DFT results

A Ga atom (bonded to 5 O; 3.89 Å from the defect) at an O vacancy holding one H (charge -1; as H on metal; the missing O was bonded to 2 Ga and 1 Zn; nearest metals Zn at 1.7 Å, Ga at 1.9 Å, Zn at 2.5 Å, Zn at 3.0 Å and Ga at 3.1 Å) in a-Ga-Zn-O (cation ratio Ga:Zn = 1:1) was studied in r2SCAN (remark: not checked against measurements; a learned potential made the glass; metals trap two of the electrons; includes a lasting rearrangement of the glass; without the cell's charged background, about 0.2 eV higher per unit of positive charge; with the core hole its sign may differ), where its initial-state Ga 1s binding energy relative to the average for gallium in the defect-free film equals 0.08 eV and its Ga 1s BE shift (initial state only, same atom, defective minus pristine) equals 0.18 eV.
Within r2SCAN, a Ga atom (bonded to 4 O; 3.78 Å from the defect) at an O vacancy holding one H (charge -1; as H on metal; the missing O was bonded to 1 In and 2 Ga; nearest metals In at 1.8 Å, Ga at 2.0 Å, Ga at 2.2 Å, Ga at 3.3 Å and Ga at 3.5 Å) in a-In-Ga-O (cation ratio In:Ga = 1:5) (remark: not checked against measurements; a learned potential made the glass; metals trap two of the electrons, and in HSE06 such forms are almost never as stable as charge +1; without the cell's charged background, about 0.2 eV higher per unit of positive charge; with the core hole its sign may differ) is found to have an initial-state Ga 1s binding energy relative to the average for gallium in the defect-free film of 0.25 eV and a Ga 1s BE shift (initial state only, same atom, defective minus pristine) of 0.18 eV.
A Ga atom (neighbours O at 1.80, 1.88 and 1.92 Å; H at 1.63 Å; nearest metal In at 2.97 Å; 1.63 Å from the defect) at interstitial H (charge -1; as H on metal; nearest metals Ga at 1.6 Å, In at 2.0 Å, Zn at 3.0 Å, Ga at 3.1 Å and In at 3.5 Å) in amorphous In-Ga-Zn-O (In:Ga:Zn = 2:3:1) was studied in r2SCAN (remark: not checked against measurements; a learned potential made the glass; usually not the lowest form at this charge; includes a lasting rearrangement of the glass; without the cell's charged background, about 0.2 eV higher per unit of positive charge; with the core hole its sign may differ), where its initial-state Ga 1s binding energy relative to the average for gallium in the defect-free film equals -0.25 eV and its Ga 1s BE shift (initial state only, same atom, defective minus pristine) equals 0.26 eV.
Within r2SCAN, a Ga atom (bonded to 5 O; to 4 O without the defect; 3.90 Å from the defect) at interstitial H (charge -1; as H on metal; nearest metals Ga at 1.6 Å, Ga at 1.8 Å, Ga at 3.3 Å, Ga at 3.3 Å and Ga at 3.4 Å) in amorphous Ga2O3 (a-Ga2O3) (remark: not checked against measurements; a learned potential made the glass; usually not the lowest form at this charge; without the cell's charged background, about 0.2 eV higher per unit of positive charge; with the core hole its sign may differ) is found to have an initial-state Ga 1s binding energy relative to the average for gallium in the defect-free film of -0.27 eV and a Ga 1s BE shift (initial state only, same atom, defective minus pristine) of -0.32 eV.
A Ga atom (bonded to 4 O; 3.85 Å from the defect) at an O vacancy (charge +2; the missing O was bonded to 3 In; nearest metals In at 2.5 Å, In at 2.6 Å, In at 3.0 Å, Zn at 3.2 Å and Zn at 3.4 Å) in amorphous In-Ga-Zn-O (In:Ga:Zn = 3:1:2) was studied in r2SCAN (remark: not checked against measurements; a learned potential made the glass; without the cell's charged background, about 0.2 eV higher per unit of positive charge; with the core hole its sign may differ), where its initial-state Ga 1s binding energy relative to the average for gallium in the defect-free film equals 0.38 eV and its Ga 1s BE shift (initial state only, same atom, defective minus pristine) equals -0.03 eV.
Within r2SCAN, a Ga atom (bonded to 5 O; 3.74 Å from the defect) at an O vacancy holding one H (charge +1; as H on metal; the missing O was bonded to 2 Ga and 1 Zn; nearest metals Ga at 1.8 Å, Ga at 1.8 Å, Zn at 2.6 Å, Zn at 3.2 Å and Ga at 3.4 Å) in amorphous In-Ga-Zn-O (In:Ga:Zn = 1:3:6) (remark: not checked against measurements; a learned potential made the glass; without the cell's charged background, about 0.2 eV higher per unit of positive charge; with the core hole its sign may differ) is found to have an initial-state Ga 1s binding energy relative to the average for gallium in the defect-free film of -0.09 eV and a Ga 1s BE shift (initial state only, same atom, defective minus pristine) of -0.01 eV.
Within r2SCAN, a Ga atom (bonded to 5 O; to 4 O without the defect; 2.41 Å from the defect) at interstitial H (charge -1; as a hydroxyl; nearest metals Ga at 2.4 Å, Zn at 2.5 Å, Zn at 3.1 Å, Ga at 3.1 Å and Zn at 3.2 Å) in a-Ga-Zn-O (cation ratio Ga:Zn = 2:1) (remark: not checked against measurements; a learned potential made the glass; it may ionize in a larger cell; metals trap two of the electrons; without the cell's charged background, about 0.2 eV higher per unit of positive charge; with the core hole its sign may differ) is found to have an initial-state Ga 1s binding energy relative to the average for gallium in the defect-free film of 0.03 eV and a Ga 1s BE shift (initial state only, same atom, defective minus pristine) of -0.17 eV.
Within r2SCAN, a Ga atom (bonded to 4 O; 3.26 Å from the defect) at an O vacancy holding two H (charge 0; as two H on metals; the missing O was bonded to 3 Ga; nearest metals Ga at 1.7 Å, Ga at 1.9 Å, Ga at 2.0 Å, Ga at 3.2 Å and Zn at 3.2 Å) in a-Ga-Zn-O (cation ratio Ga:Zn = 5:1) (remark: not checked against measurements; a learned potential made the glass; includes a lasting rearrangement of the glass; with the core hole its sign may differ) is found to have an initial-state Ga 1s binding energy relative to the average for gallium in the defect-free film of 0.37 eV and a Ga 1s BE shift (initial state only, same atom, defective minus pristine) of 0.00 eV.
A Ga atom (bonded to 4 O; to 5 O without the defect; 2.10 Å from the defect) at an O vacancy (charge 0; the missing O was bonded to 2 In and 2 Ga; nearest metals In at 1.9 Å, Ga at 2.1 Å, Ga at 2.2 Å, In at 2.4 Å and Zn at 2.9 Å) in amorphous In-Ga-Zn-O (In:Ga:Zn = 2:1:2) was studied in r2SCAN (remark: not checked against measurements; a learned potential made the glass; it may ionize in a larger cell; with the core hole its sign may differ), where its initial-state Ga 1s binding energy relative to the average for gallium in the defect-free film equals 0.76 eV and its Ga 1s BE shift (initial state only, same atom, defective minus pristine) equals 0.36 eV.
Within r2SCAN, a Ga atom (bonded to 5 O; 2.86 Å from the defect) at interstitial H (charge +1; as a hydroxyl; nearest metals Ga at 2.3 Å, Zn at 2.4 Å, Zn at 2.5 Å, Zn at 2.5 Å and Ga at 2.9 Å) in low-density a-InGaZnO4 model with ρ = 5.53 g·cm⁻³ (remark: not checked against measurements; a learned potential made the glass; without the cell's charged background, about 0.2 eV higher per unit of positive charge; with the core hole its sign may differ) is found to have an initial-state Ga 1s binding energy relative to the average for gallium in the defect-free film of 0.00 eV and a Ga 1s BE shift (initial state only, same atom, defective minus pristine) of -0.15 eV.
Within r2SCAN, a Ga atom (bonded to 4 O; 3.12 Å from the defect) at an O vacancy holding two H (charge +2; as one H on metal and a hydroxyl; the missing O was bonded to 1 Ga and 3 Zn; nearest metals Zn at 1.8 Å, Zn at 1.9 Å, Ga at 2.2 Å, Zn at 2.9 Å and Ga at 3.3 Å) in amorphous In-Ga-Zn oxide (In:Ga:Zn = 1:3:2) (remark: not checked against measurements; a learned potential made the glass; without the cell's charged background, about 0.2 eV higher per unit of positive charge; with the core hole its sign may differ) is found to have an initial-state Ga 1s binding energy relative to the average for gallium in the defect-free film of -0.03 eV and a Ga 1s BE shift (initial state only, same atom, defective minus pristine) of 0.12 eV.
Within r2SCAN, a Ga atom (bonded to 5 O; 3.35 Å from the defect) at an O vacancy holding one H (charge -1; as H on metal; the missing O was bonded to 2 In and 2 Ga; nearest metals Ga at 1.6 Å, Ga at 1.7 Å, In at 2.5 Å, In at 2.9 Å and In at 3.5 Å) in amorphous In-Ga-Zn-O (In:Ga:Zn = 3:2:1) (remark: not checked against measurements; a learned potential made the glass; metals trap two of the electrons, and in HSE06 such forms are almost never as stable as charge +1; includes a lasting rearrangement of the glass; without the cell's charged background, about 0.2 eV higher per unit of positive charge; with the core hole its sign may differ) is found to have an initial-state Ga 1s binding energy relative to the average for gallium in the defect-free film of 0.28 eV and a Ga 1s BE shift (initial state only, same atom, defective minus pristine) of -0.20 eV.